Calculated properties

## Hg3ZnS3Se [Pm, no. 6]
HSE06 results
formation energy per atom: -0.4 eV/atom

## CaMg2Au2 [I4/mmm, no. 139]
rMS-RPBEl results
formation energy per atom: -0.6 eV/atom

## HfNbInC [P-3m1, no. 164]
PBEsol results
formation energy per atom: -0.6 eV/atom

## Sn4Se3S3 [P2/m, no. 10]
BEEF-vdW results
formation energy per atom: -0.4 eV/atom

## Sc6Os3RuAu2 [I4mm]
PBEsol results
formation energy per atom: -0.6 eV/atom

## BaCoNiSb2 [I-4m2, no. 119]
HSE06 results
remark: doubtful: it relaxed to a cell whose proportions differ from the given one's by over 8%
formation energy per atom: -0.6 eV/atom

## LiAs3O8 [C2/m, no. 12]
AM05 results
formation energy per atom: -1.1 eV/atom

## SiRu2O6 [P-31m]
HSE06 results
remark: doubtful
formation energy per atom: -1.4 eV/atom

## Ga4NAs2P [I-42m, no. 121]
PBEsol results
formation energy per atom: -0.3 eV/atom

## Na3Bi2SbTe6 [C2/m]
r²SCAN+D3(BJ) results
remark: doubtful: it includes the strain energy of another functional's geometry
formation energy per atom: -0.6 eV/atom

## ZnCdC2N4 [R-3m], 2 + 2 superlattice
LDA results
remark: doubtful: it includes the strain energy of another functional's geometry
formation energy per atom: -0.1 eV/atom

## Hf2N [R-3m, no. 166]
RPA@r²SCAN results
remark: doubtful: it includes the strain energy of another functional's geometry
formation energy per atom: -1.2 eV/atom

## NaScS2 [R3m, no. 160]
MS2 results
remark: doubtful: it includes the strain energy of another functional's geometry
formation energy per atom: -1.9 eV/atom

## TiGeSi [C2/c, no. 15]
mBEEF results
remark: doubtful: it includes the strain energy of another functional's geometry
formation energy per atom: -0.4 eV/atom

## Pb2SbBr [R-3m]
PET-OMAD-S (machine-learned potential) results
formation energy per atom: -0.4 eV/atom

## Mg2SnSiN4 [I-42m, no. 121]
PBEsol results
formation energy per atom: -0.8 eV/atom

## HgCd3SeTe3 [P3m1, no. 156]
PET-OMAD-S+D3(BJ) (machine-learned potential) results
formation energy per atom: -0.3 eV/atom

## CsRbLi2Se2 [P4mm]
PET-MAD-S 1.6 (machine-learned potential) results
formation energy per atom: -1.4 eV/atom

## Y3Sc2GaN6 [Cmmm, no. 65]
SG4 results
formation energy per atom: -1.4 eV/atom

## CdHg2ZnS4 [Cm, no. 8]
PBEsol results
formation energy per atom: -0.5 eV/atom

## TiAu3In2 [P4/mmm]
MACE-MPA-0 (machine-learned potential) results
formation energy per atom: -0.2 eV/atom

## In4GaP5 [I-4, no. 82]
HSE06 results
formation energy per atom: -0.4 eV/atom

## AgPdSn [Imm2, no. 44]
PET-OMat-S (machine-learned potential) results
formation energy per atom: -0.3 eV/atom

## CaZrCu2 [P4/mmm, no. 123]
optB88-vdW results
formation energy per atom: -0.2 eV/atom